DFT results

A defect pair of W incorporated on the Hf sublattice and C incorporated on the O sublattice (W_Hf–C_O) in monoclinic HfO2 in No. 14 (charge -2, spin 1, on the O site with 4 Hf at a mean 2.20 Å, about C1 symmetry, nucleus: W with 1 C at 2.04 Å and 6 O at 2.07 to 2.23 Å, part of the defect and with the most spin) was studied in DD-PBE0 on HSE06 geometries (remark: transition-metal guests' couplings missed their lab check; much of the isotropic part may be the PAW potential's error; the PAW potential made test molecules' isotropic parts too large; the orbital term is left out, and may be large; the isotropic part lacks core polarization), where its ¹⁸³W Fermi contact coupling a_iso equals -175 MHz.